DFT results

Q: What does PET-OMat-S (machine-learned potential) give for Ag2LiNbS2Se2 (No. 3)?
A: The shear modulus (Hill average) is 11.13 GPa, the Young's modulus (Hill average) is 27.74 GPa, the highest zone-centre vibration of the computed cell is 416.8 cm⁻¹, the energy of mixing from LiAg2NbSe4 and LiAg2NbS4 in the P-42m structure is -1.806 meV/atom, the Poisson's ratio (Hill average) is 0.247 and the longitudinal speed of sound in a polycrystal is 2.934 km/s.

Q: What does MACE-MPA-0 (machine-learned potential) give for AuS2Sc (No. 160)?
A: The shear modulus (Hill average) is 19.91 GPa, the Young's modulus (Hill average) is 55.43 GPa, the elastic constant C11 is 104.7 GPa, the elastic constant C12 is 65.50 GPa, the elastic constant C13 is 69.98 GPa and the elastic constant C33 is 169.1 GPa.

Q: What does PET-OMAD-S (machine-learned potential) give for Au3Se2TaTe2 (No. 35)?
A: The shear modulus (Hill average) is 15.74 GPa, the Young's modulus (Hill average) is 39.94 GPa, the Poisson's ratio (Hill average) is 0.269, the longitudinal speed of sound in a polycrystal is 2.417 km/s, the transverse speed of sound in a polycrystal is 1.360 km/s and the elastic Debye temperature is 146.8 K.

Task: estimate the GGA-PBEsol result for AlAu3Ga2Se6 (No. 12).
Answer: shear modulus (Hill average) 15.26 GPa, Young's modulus (Hill average) 42.40 GPa, highest zone-centre vibration of the computed cell 318.1 cm⁻¹, energy of mixing from AuAlSe2 and AuGaSe2 in the R-3m structure 0.969 meV/atom, Poisson's ratio (Hill average) 0.390 and longitudinal speed of sound in a polycrystal 3.380 km/s